Calculations on SrCd2O3 (P-3m1) with r2SCAN meta-GGA yield an E_form of -1.83 eV atom⁻¹.
With optB88-vdW, we obtain for Ba₂Ag (I4/mcm, no. 140) (remark: doubtful: it includes the strain energy of another functional's geometry) an E_form of -0.21 eV atom⁻¹.
Calculations on Pb₂ZnSeS₂ (C2/c, no. 15) with r2SCAN meta-GGA yield an E_form of -0.63 eV atom⁻¹.
Calculations on Sc₂Nb₂SnGe (Imma, no. 74) with PET-OMAD-S (machine-learned potential) yield an E_form of -0.57 eV atom⁻¹.
Calculations on Hf₅S₂Se₆Te₂ (P3m1, no. 156) with DFT-LDA (remark: doubtful: it includes the strain energy of another functional's geometry) yield an E_form of -1.25 eV atom⁻¹.
Calculations on Cs₂MoOF₅ (I4mm, no. 107) with HSE06 hybrid DFT yield an E_form of -2.78 eV atom⁻¹.
With RPA@r2SCAN, we obtain for CdScSbTe (R3m, no. 160) an E_form of -0.54 eV atom⁻¹.
With vdW-DF-C09, we obtain for Ba₂IrNiO₆ (Fm3̄m, no. 225) an E_form of -1.98 eV atom⁻¹.